Simulation summary

CuPtNiTa (space group I4̄m2, tetragonal)
functional: r2SCAN
density of states at the Fermi energy including spin-orbit interaction: 0.43 per eV per atom
binding energy per atom relative to free atoms (SOC included): 5.71 eV/atom